Simulation summary

DD-r2SCAN predicts that a Mg vacancy defect (v_Mg) in rock-salt MgO (in its lowest form at each charge) (remark: not checked against measurements) has an elastic dipole P at charge -2, Fermi level at the valence band maximum, with Pij = P δij (positive for expansion of the host) of 5.1 eV. r²SCAN gives Ni-site Pt (Pt_Ni) in CaF2-type NiSi2 (remark: not checked against measurements) a diagonal component of the isotropic elastic dipole tensor, P11 = P22 = P33 (positive for lattice expansion) of 9.7 eV.